Within r2SCAN+D3(BJ), the neutral Sb vacancy (site 3 of 3) in monoclinic BiSb3SeTe5 (#8) (30-atom cell, chemical potentials of the pure elements) is found to have an energy of formation of 1.76 eV.

A neutral F interstitial in zinc-blende ZnO (32-site supercell, μ_Zn at the Zn-rich limit) was studied in SevenNet-l3i5+D3(BJ) (machine-learned potential), where its energy of formation equals -0.20 eV.

A neutral O interstitial in Ti5Al2C3 MAX phase (40-atom cell, chemical potentials of the pure elements) was studied in DFT-PBE (remark: doubtful: it includes the strain energy of another functional's geometry), where its energy of formation equals -3.48 eV.

Within PBE+rVV10L, a neutral Al self-interstitial in triclinic In4GaAlAs6 (#1) (24-atom cell, chemical potentials of the pure elements) (remark: doubtful: it includes the strain energy of another functional's geometry) is found to have an energy of formation of 2.04 eV.

Within DFT-PBE, a neutral Te-on-Bi antisite (next to 1 Se and 5 Te) in a sheet of Bi2Sb2SeTe5 (20-atom cell, from the pure elements) (remark: doubtful: it includes the strain energy of another functional's geometry) is found to have an energy of formation of 1.14 eV.

Within PBE+D3(BJ), the neutral Ba vacancy in tetragonal BaAg2As2 (#139) (25-atom cell, chemical potentials of the pure elements) (remark: doubtful: it includes the strain energy of another functional's geometry) is found to have an energy of formation of 3.78 eV.

A neutral C vacancy in CaC2 (I4/mmm) (48-atom cell, Ca-rich) was studied in r2SCAN+rVV10, where its energy of formation equals 2.94 eV.

A neutral In-on-Al antisite defect (6-fold site) in monoclinic InAlO3 (#8) (30-atom cell, chemical potentials of the pure elements) was studied in DFT-PBEsol, where its energy of formation equals 3.68 eV.

Within PET-OMAD-S (machine-learned potential), a neutral Ti-on-Hf antisite defect in trigonal HfTi2N3 (#164) (24-atom cell, chemical potentials of the pure elements) is found to have an energy of formation of -0.07 eV.

A neutral Pt-on-Te antisite defect (next to 3 Mo) in hexagonal PtMoTe4 (#187) (24-atom cell, chemical potentials of the pure elements) was studied in rev-vdW-DF2, where its energy of formation equals 2.31 eV.

A neutral Nb-on-Na antisite defect in rhombohedral ordered Na0.5Li0.5NbO3 (#146) (40-atom cell, chemical potentials of the pure elements) was studied in r2SCAN+D3(BJ), where its energy of formation equals 2.38 eV.

Within DFT-PBE, the neutral Os vacancy in B20 OsSi (32-site supercell, μ_Os at the Os-rich limit) is found to have an energy of formation of 0.73 eV.

Within PBE+D3(BJ), a neutral Se vacancy (next to 3 W) in WMoS2Se2 (P3m1) (24-atom cell, from the pure elements) is found to have an energy of formation of 2.95 eV.

A neutral Ni-on-Ru antisite defect in tetragonal RuNiAgAl2 (#107) (25-atom cell, chemical potentials of the pure elements) was studied in DFT-PBE, where its energy of formation equals -0.41 eV.

Within MACE-MPA-0 (machine-learned potential), a neutral Zn vacancy (site 5 of 5) in Zn5S4Se (Cm) (30-atom cell, from the pure elements) is found to have an energy of formation of 3.63 eV.

A neutral Al self-interstitial in trigonal In5AlN6 (#156) (36-atom cell, chemical potentials of the pure elements) was studied in DFT-PBEsol (remark: doubtful), where its energy of formation equals 2.48 eV.

The neutral Zr vacancy in C15 ZrW2 (24-site supercell, μ_W at the W-rich limit) was studied in DFT (r2SCAN), where its energy of formation equals 6.27 eV.

Within DFT (LDA), a neutral Y-on-In antisite defect (site 1 of 2) in rhombohedral YSc2In2N5 (#160) (30-atom cell, chemical potentials of the pure elements) (remark: doubtful: it includes the strain energy of another functional's geometry) is found to have an energy of formation of -4.26 eV.

Within AM05, the neutral O vacancy (next to 3 Mg and 3 Zn) in monoclinic ordered Mg0.5Zn0.5O (#12) (32-atom cell, chemical potentials of the pure elements) (remark: doubtful: it includes the strain energy of another functional's geometry) is found to have an energy of formation of 5.17 eV.

Within revPBE+D3(BJ), a neutral Bi vacancy (site 3 of 3) in nevskite (BiSe) (P-3m1) (36-atom cell, Se-rich) is found to have an energy of formation of 1.85 eV.

Within DFT-PBE, a neutral H interstitial in tetragonal Hf5CN4 (#87) (30-atom cell, chemical potentials of the pure elements) is found to have an energy of formation of 1.53 eV.

Within DFT-PBEsol, the neutral P vacancy (next to 1 Ga and 3 In) in trigonal ordered In0.25Ga0.75P0.75As0.25 (#156) (32-atom cell, chemical potentials of the pure elements) is found to have an energy of formation of 2.05 eV.

The neutral Mo vacancy (site 1 of 2) in delta-MoN (#186) (32-site supercell, μ_N at the N-rich limit) was studied in PET-OMAD-S (machine-learned potential), where its energy of formation equals 0.27 eV.

Within DFT (LDA), a neutral O vacancy (site 4 of 4) in HfTiO4 (P21) (24-atom cell, from the pure elements) (remark: doubtful: it includes the strain energy of another functional's geometry) is found to have an energy of formation of 6.16 eV.